crystal	symmetry	method	remark	total magnetic moment per atom [μ_B/atom]
hexagonal Mn₃Co₂Si₃	P6₃/mcm, No. 193	DFT-r2SCAN	-	1.29
tetragonal KMn₄Ru₂Te₂	I4/mmm, No. 139	DFT-r2SCAN	-	0.00
tetragonal Mn₂OCl₄	I4₁/amd, No. 141	r²SCAN+U	-	0.00
tetragonal BaCrS₂	P4/nmm, No. 129	r²SCANh	-	0.00
tetragonal dinickel boride	I4/mcm, No. 140	DFT-r2SCAN	-	0.00
V2SiO4	Fd-3m	DFT-r2SCAN	-	0.00
tetragonal ThMnSiO	P4/nmm, No. 129	DFT-r2SCAN	-	0.00
cubic Mn₂BeAl	Fm3̄m, No. 225	DFT-r2SCAN	-	1.15
rhombohedral Fe₃AlO₆	R32, No. 155	r²SCAN+U	-	0.00
orthorhombic Mo₃Mn₄P₄	Amm2, No. 38	DFT-r2SCAN	-	0.00
MnCr2Cl6	P42/mmc	r²SCAN+U	the magnetic order is undecided	0.33
YMnSi	P4/nmm	DFT-r2SCAN	-	0.00
Sc2CBr	P63/mmc	DFT-r2SCAN	-	0.10
trigonal Sr₂FeZn₃As₄	P3m1, No. 156	DFT-r2SCAN	-	0.00
tetragonal CoMnSe₂	I4̄2d, No. 122	DFT-r2SCAN	-	0.50
Zn2Co3Se5	I-4m2	DFT-r2SCAN	-	0.00
Ba2SrAlO4F	P4/nmm	DFT-r2SCAN	-	0.00
tetragonal Ba₂AlF₇	P4/nmm, No. 129	DFT-r2SCAN	-	0.00
trigonal LaCoFeO₆	P312, No. 149	DFT-r2SCAN	-	0.00
hexagonal YZnPO	P6₃mc, No. 186	DFT-r2SCAN	-	0.00
tetragonal Ba₃Al₂F₁₂	P4̄m2, No. 115	DFT-r2SCAN	-	0.00
Ba3SiO5	I4/mcm	DFT-r2SCAN	-	0.00
CsLi2Cl3	Immm	DFT-r2SCAN	-	0.00
cubic lanthanum aluminium oxide	Pm3̄m, No. 221	DFT-r2SCAN	-	0.00
cubic TaRe	Pm3̄m, No. 221	DFT-r2SCAN	-	0.00
anti-K2NiF4-type Ba₄Sb₂O	-	r²SCAN+rVV10	-	0.00
MnO	P42/mnm	r²SCAN+U	-	0.00
orthorhombic MnNiSn	Cmcm, No. 63	DFT-r2SCAN	-	0.00
tetragonal Be₂CoS₃	I4̄m2, No. 119	r²SCANh	-	0.00
CuCo2O4	I41/amd	DFT-r2SCAN	-	0.00
tetragonal BaSrAl₂O₅	P4/mmm, No. 123	DFT-r2SCAN	-	0.00
rhombohedral LaMnAsO	R3̄m, No. 166	r²SCAN+rVV10	-	0.00